First-principles data

| Compound | System | Theory | Remark | Result |
|---|---|---|---|---|
| clean Si(111)-2×2 with adatoms | band of the symmetric P-H stretch of PH2 bonded to Si (one mode per cell) at the reacting site after the step PH3(g) → PH2* + H* (at an adatom and the nearest rest atom (bare Si and bare Si)), 1.5 nm² per periodic cell | rev-vdW-DF2 | the product may have lower forms | average length of the stretching bonds 1.437 Å |
| amorphous SiO2 slab bearing 4.1 OH per square nanometer of surface | band of the Si-O stretch of OH bonded to Si (mixed with the motion of the slab's own bonds; the 3rd highest in wavenumber of 3 such; 2 modes per cell) at the reacting site after the step O-SiHCl2* + H2O → O-SiHCl(OH)* + HCl (earlier: SiHCl3 binds at O-H and loses Cl as HCl), 1.5 nm² per periodic cell | r2SCAN+rVV10 | one small patch, and a learned potential made the glass; the product may have lower forms | average length of the stretching bonds 1.620 Å; bond-parallel Cartesian force constant k∥ between the two bonded atoms 27.4 eV/Å²; participation of the named motion in the band 52 % |
| OH-terminated wurtzite ZnO(0001) (5.6 bridging OH nm⁻²) | band of the O-H stretch of OH bonded to three Zn (6 modes per cell), 1.1 nm² per periodic cell | rev-vdW-DF2 | the slab has an unscreened polarization field | average length of the stretching bonds 0.972 Å |
| AlN(10-10) surface with each top-layer Al capped by one NH2 and each top-layer N by one H | band of the N-H stretch of weakly hydrogen-bonded NH bonded to Al and Si (one mode per cell) at the reacting site after the step N-H* + SiMe3(NMe2) → N-SiMe3* + HNMe2, 0.9 nm² per periodic cell | PBEsol | the product may have lower forms | average length of the stretching bonds 1.037 Å |
| hydroxylated (-111) surface of monoclinic HfO2 with 2.3 terminal OH/nm² and 2.3 bridging OH/nm² | band of the Hf-Cl stretch of Cl bonded to Hf (mixed with the skeletal bend at Hf bonded to seven O; 2 modes per cell) at the reacting site after the step O-HfCl3* + H2O → O-HfCl2(OH)* + HCl (earlier: HfCl4 binds at O-H and loses Cl as HCl), 1.3 nm² per periodic cell | PBEsol | the product may have lower forms | average length of the stretching bonds 2.347 Å |
| β-Si3N4(0001) with 6.0 NH2 and 6.0 NH per nm² | band of the symmetric N-C stretch of CH3 bonded to N (mixed with the rock of CH3 bonded to N; one mode per cell) at the reacting site after the step N-H* + SiMe3(NMe2) → N-SiMe2(NMe2)* + CH4, 1.5 nm² cell | r2SCAN+rVV10 | the product may have lower forms | average length of the stretching bonds 1.453 Å; bond-parallel Cartesian force constant k∥ between the two bonded atoms 20.5 eV/Å²; participation of the named motion in the band 42 % |
| (2×1)-reconstructed Si0.5Ge0.5(100) surface with each dimer atom capped by a single H | band of the symmetric N-C stretch of CH3 bonded to N (mixed with the rock of CH3 bonded to N; 3 modes per cell) at the reacting site after the step Si-H* + Hf(NMe2)4 → Si-Hf(NMe2)3* + HNMe2, 1.2 nm² per periodic cell | PBEsol | one random arrangement of the alloy; the product may have lower forms | average length of the stretching bonds 1.446 Å |
| hydroxylated MgO(111), with 13.1 bridging OH per nm² | band of the symmetric Mo-O stretch of O bonded to Mo (one mode per cell) at the reacting site after the step O-H* + MoO2Cl2 → O-MoO2Cl* + HCl, 0.9 nm² per periodic cell | rev-vdW-DF2 | the product may have lower forms | average length of the stretching bonds 1.717 Å |